When an ultrathin sheet of Po3Bi2 is calculated with HSE06+D3, the CBM depth below vacuum is 4.4 eV.